First-principles data

With r²SCAN+rVV10, we obtain for TlGa₃(BO₃)₄ in P2/c a total magnetic moment per atom of 0.00 μ_B/atom.
With hybrid DFT (HSE06), we obtain for Ni₃TeO₆ in R3 (remark: the magnetic order is undecided) a total magnetic moment per atom of 0.00 μ_B/atom.
Calculations on Tl₁₁AgSr₁₂Br₂₄Cl₁₂ in Imm2 with r²SCAN+rVV10 yield a total magnetic moment per atom of 0.00 μ_B/atom.
Calculations on CaLa2O2 in I4/mmm with DFT (r2SCAN) yield a total magnetic moment per atom of 0.23 μ_B/atom.
Calculations on CsZr4Ga2Sn2 in Cmmm with DFT (r2SCAN) yield a total magnetic moment per atom of 0.00 μ_B/atom.
With r²SCAN+rVV10, we obtain for ZnBe₂Te₃ in Cmc2₁ a total magnetic moment per atom of 0.00 μ_B/atom.
With DFT (PBEsol), we obtain for Cu₂₄Al₇Sn in Fm3̄m a total magnetic moment per atom of 0.00 μ_B/atom.
Calculations on Sr₁₅Mg₁₆Si₁₆ in I4mm with DFT (r2SCAN) yield a total magnetic moment per atom of 0.00 μ_B/atom.
With r²SCAN+U, we obtain for K₂NaMoO₅ in Pbcm a total magnetic moment per atom of 0.00 μ_B/atom.
With DFT (r2SCAN), we obtain for CaGaGeN₃ in Cc a total magnetic moment per atom of 0.00 μ_B/atom.
Calculations on Zr₃Ag₂Zn₂ in I4/mmm with DFT (r2SCAN) (remark: the magnetic order is undecided) yield a total magnetic moment per atom of 0.05 μ_B/atom.
Calculations on TlMg5Cd2AlSe8 in P21/m with DFT (r2SCAN) yield a total magnetic moment per atom of 0.00 μ_B/atom.
With DFT (r2SCAN), we obtain for Pd₄Be₃Si in Im3̄m a total magnetic moment per atom of 0.00 μ_B/atom.
With DFT (r2SCAN), we obtain for KTaNbMoSi₆N₁₂ in P6̄ a total magnetic moment per atom of 0.00 μ_B/atom.
Calculations on VNi₅ in P2/m with DFT (r2SCAN) yield a total magnetic moment per atom of 0.34 μ_B/atom.
Calculations on Mg₄W₃TeO₁₆ in C2 with hybrid DFT (HSE06) yield a total magnetic moment per atom of 0.00 μ_B/atom.
Calculations on Ba2Sr2ZrW3O6N6 in Amm2 with r²SCAN+rVV10 yield a total magnetic moment per atom of 0.00 μ_B/atom.
Calculations on IrS2 in P-1 with DFT (r2SCAN) yield a total magnetic moment per atom of 0.00 μ_B/atom.
Calculations on Mg₃Cu₄CdP₄ in Pm with HSEsol yield a total magnetic moment per atom of 0.00 μ_B/atom.
With DFT (r2SCAN), we obtain for NbAs in P4/nmm a total magnetic moment per atom of 0.00 μ_B/atom.
With DFT (r2SCAN), we obtain for Ba₃SnIr₂O₉ in P6₃/mmc a total magnetic moment per atom of 0.00 μ_B/atom.
Calculations on NaGdZn6Ni12O32 in Cm with hybrid DFT (HSE06) (remark: the magnetic order is undecided) yield a total magnetic moment per atom of 0.13 μ_B/atom.
With r²SCANh, we obtain for Li18Hf8TiN18 in P-3m1 a total magnetic moment per atom of 0.00 μ_B/atom.
With r²SCAN+rVV10, we obtain for GdAg₁₄Cd₆GaSn₆Te₁₄Se₁₄ in C2 (remark: the magnetic order is undecided) a total magnetic moment per atom of 0.12 μ_B/atom.
With r²SCAN+rVV10, we obtain for Ra2P2S6 in R-3m a total magnetic moment per atom of 0.00 μ_B/atom.
Calculations on K₂HgSiTe₄ in I4̄2m with r²SCAN+rVV10 yield a total magnetic moment per atom of 0.00 μ_B/atom.
Calculations on V₄Rh₁₆Zn₁₉Ge in Pm with DFT (r2SCAN) (remark: the magnetic order is undecided) yield a total magnetic moment per atom of 0.00 μ_B/atom.
With DFT (r2SCAN), we obtain for Cu₂ZnHfTe₄ in I4̄ a total magnetic moment per atom of 0.00 μ_B/atom.
Calculations on CsSc₂S₃ in P3̄m1 with DFT (PBEsol) yield a total magnetic moment per atom of 0.00 μ_B/atom.
Calculations on ThZrMn₁₈Co₂₀ in I4/m with DFT (r2SCAN) yield a total magnetic moment per atom of 2.00 μ_B/atom.
Calculations on Sr₂SbO₂(PO₄) in P2₁ with DFT (r2SCAN) yield a total magnetic moment per atom of 0.00 μ_B/atom.
Calculations on Li₂₂Be₁₀O₂₁ in C2 with DFT (r2SCAN) yield a total magnetic moment per atom of 0.00 μ_B/atom.